potassium silver tin fluoride (K2AgSnF8) in No. 2 was studied in HSE06, where its theoretical energy band gap equals 3.02 eV.
tantalum fluoride (TaF5) in No. 62 was studied in HSE06, where its theoretical energy band gap equals 7.93 eV.
cesium copper americium sulfide (CsCuAm2S4) in No. 63 was studied in HSE06, where its theoretical energy band gap equals 0.64 eV.
Within HSE06, calcium iron tungsten oxide (Ca3Fe2W2O12) in No. 6 is found to have a theoretical energy band gap of 3.37 eV.
Within HSE06, potassium lutetium fluoride (KLu2F7) in No. 65 is found to have a theoretical energy band gap of 8.62 eV.
Within HSE06, lithium thallium cobalt fluoride (LiTlCoF6) in No. 102 is found to have a theoretical energy band gap of 2.64 eV.
NaNd(SeO4)2 in No. 119 was studied in HSE06 (remark: 4f levels left out), where its theoretical energy band gap equals 5.78 eV.
C15H12Br2N2 in No. 2 was studied in HSE06, where its theoretical energy band gap equals 4.00 eV.